DFT results

## Am2Be2SiO7 (space group P-421m)
r2SCAN results
hole mass (in the ab plane): 43 m_e

## C7H3O2N2Cl (space group P-1)
r2SCAN+rVV10 results
hole mass (at 21° from [10−1]): 2.1 m_e
hole mass (at 18° from [101]): 3.0 m_e

## Al2MgSe4 (space group I-42m)
r2SCAN+rVV10 results
hole mass (in the ab plane): 0.74 m_e
hole mass (along c): 7.9 m_e

## Tl2Se5 (space group C2/m)
r2SCAN+rVV10 results
hole mass (at 8° from c): 0.18 m_e
hole mass (at 8° from the normal to the bc plane): 1.1 m_e
hole mass (along b): 1.1 m_e

## InS2BrO8 (space group C2/m)
r2SCAN results
hole mass (at 3° from [101]): 1.7 m_e
hole mass (along b): 5.0 m_e

## RbHg2TcBr8 (space group P-1)
r2SCAN+rVV10 results
hole mass (at 11° from the normal to the bc plane): 0.96 m_e
hole mass (at 8° from c): 4.4 m_e

## Ga2PbS4 (space group Fddd)
r2SCAN results
hole mass (along c): 0.59 m_e
hole mass (along b): 1.4 m_e
hole mass (along a): 2.4 m_e

## BiSc3S6 (space group P21/m)
r2SCAN results
hole mass (at 14° from [10−1]): 0.59 m_e
hole mass (along b): 1.1 m_e
hole mass (at 15° from [101]): 2.1 m_e

## C9H8O2S (space group P21)
r2SCAN+rVV10 results
hole mass (along b): 2.1 m_e
hole mass (at 5° from c): 8.5 m_e
hole mass (at 5° from the normal to the bc plane): 21 m_e

## Co3F8·2H2O (space group P-1)
r2SCAN+U results
hole mass (at 5° from a): 15 m_e
hole mass (at 20° from [011]): 37 m_e

## CrCaTlCl6 (space group P-31c)
r2SCAN+U+rVV10 results
hole mass (in the ab plane): 0.80 m_e
hole mass (along c): 0.65 m_e

## ZnCaSbH (space group P3m1)
r2SCAN results
hole mass (in the ab plane): 0.21 m_e
hole mass (along c): 1.1 m_e

## βII-MnLi2SiO4
r2SCAN+U results
hole mass (along a): 18 m_e
hole mass (along c): 19 m_e
hole mass (along b): 29 m_e

## TiLaF6 (space group Immm)
r2SCAN+U results
hole mass (along c): 12 m_e
hole mass (along b): 22 m_e
hole mass (along a): 24 m_e

## Ag5LiF6 (space group C2/m)
r2SCAN results
hole mass (at 4° from [10−1]): 1.1 m_e
hole mass (at 10° from [101]): 6.2 m_e
hole mass (along b): 6.6 m_e

## SnKIO6 (space group P312)
r2SCAN results
hole mass (in the ab plane): 13 m_e
hole mass (along c): 29 m_e